Formula	Symmetry	System	Method	Remark	Result
4H-silicon carbide	P63mc, No. 186	Co_i, 4H polytype, charge +1, spin 1, about C3v symmetry, nucleus: Co with 6 C at 2.12 to 2.29 Å and 6 Si at 2.12 to 2.53 Å, part of the defect and with the most spin	PBEsol on HSE06 geometries	not checked against measurements	e²Qq/h (⁵⁹Co) -4.94 MHz
β-Ga2O3	C2/m	Co on Ga's site, charge -1, spin 3/2, on the Ga site with 6 O at a mean 2.00 Å, about Cs symmetry, nucleus: Co with 6 O at 2.00 to 2.18 Å, part of the defect and with the most spin	HSE06 hybrid DFT	not checked against measurements	e²Qq/h (⁵⁹Co) -103 MHz; EFG asymmetry (Vxx − Vyy)/Vzz 0.65
wurtzite gallium(III) nitride	-	Co_Ga, charge -1, spin 3/2, about C3v symmetry, nucleus: Co with 4 N at 2.02 to 2.03 Å, part of the defect and with the most spin	DD-PBE0 on HSE06 geometries	not checked against measurements	e²Qq/h (⁵⁹Co) -3.43 MHz
silicon-I	-	Co_Si, charge -2, spin 3/2, about Td symmetry, nucleus: Co with 4 Si at 2.31 Å, part of the defect and with the most spin	DD-PBE0 on HSE06 geometries	not checked against measurements; sensitive to the k-mesh	e²Qq/h (⁵⁹Co) 0.00 MHz